Task: estimate the HSE06 on r2SCAN+rVV10 geometries result for a freestanding (100)-oriented monoclinic ZrO2 (P21/c) thin film with a thickness of 8 cation layers (adsorbate-free) (remark: not checked against measurements; the k-mesh can miss a band edge).
Answer: electron affinity (from the bulk band edge, mean of both faces) 3.28 eV

Q: What does one-shot HSE06 on r2SCAN+rVV10 orbitals and geometries give for a vacuum-separated HfO2 (010) slab containing 6 cation planes and constructed from the antipolar orthorhombic structure (space group Pbca) (indexing cell 10.0 Å × 5.2 Å × 5.0 Å, H2O uptake of 2 per 50 Å² per side) (remark: not checked against measurements; sensitive to the arrangement of H; the k-mesh can miss a band edge)?
A: The electron affinity (from the bulk band edge, mean of both faces) is 1.79 eV.